Computed values

alpha-quartz SiO2 (space group P3_221, #154), boron dopant on a silicon site adjacent to a boron dopant on a silicon site, charge -1, spin 1/2, about C1 symmetry, nucleus: O with 1 B at 1.43 Å and 1 Si at 1.59 Å, 2.39 Å from the atom with the most spin by HSE06 -> ¹⁷O principal hyperfine coupling constant (smallest in magnitude) 4.53 MHz, ¹⁷O A-tensor eigenvalue of intermediate magnitude 4.64 MHz, ¹⁷O principal hyperfine coupling constant (largest in magnitude) -26.8 MHz, core spin-polarisation contribution to A_iso(¹⁷O) 8.42 MHz